Sb_Si at the NiSi2(111)/3C-SiC(111) coincidence interface with Si termination on both sides (interfacial solute density of one atom per 1.13 nm², 9:13 surface cells in coincidence at 13.9°, SiC side strained by 2.9% and 2.9%) was studied in DFT (r2SCAN) (remark: not checked against measurements; an idealized interface, with no sites tried inside the SiC; the conductor would break within itself first; includes a transfer of charge that parted faces wouldn't have), where its surface segregation energy from a substitutional site in bulk NiSi2 to the SiC fracture surface (negative if favorable) equals -3.58 eV.